Simulation summary

At the HSE06 level, KCaBiI6 [P312] shows a heat of formation of -1.28 eV/atom.